sapphire (aluminum oxide), Cl$_\text{O}$-La$_\text{Al}$ associate, charge 0, spin 1/2, about C1 symmetry, nucleus: Al with 6 O at 1.80 to 2.03 Å, 4.9 Å from the atom with the most spin; DFT-HSE06 (remark: this charge is never the stable one; the isotropic part lacks core polarization); principal ²⁷Al hyperfine coupling of smallest magnitude 40.7 MHz; aluminum-27 A-tensor principal value ranked second by magnitude 40.9 MHz; largest-magnitude principal component of A(²⁷Al) 44.7 MHz